DFT results

| Formula | Symmetry | Functional | Elastic constant C<sub>13</sub> [GPa] | Elastic constant C<sub>33</sub> [GPa] | Elastic constant C<sub>44</sub> [GPa] | Hill-averaged Poisson ratio | Longitudinal wave speed c<sub>L</sub> in a polycrystal [km/s] | Polycrystalline transverse sound velocity [km/s] |
|---|---|---|---|---|---|---|---|---|
| CuAlSiTe<sub>4</sub> | #82 | GGA-PBEsol | 31.45 | 54.31 | 31.06 | 0.263 | 3.482 | 1.975 |